Simulation summary

hybrid DFT (HSE06) predicts that ordered Ga0.5Al0.5P0.25As0.75 in Pmm2 has a computed widest gap near the Fermi level of 1.972 eV and a computed gap between filled and empty levels of 1.972 eV.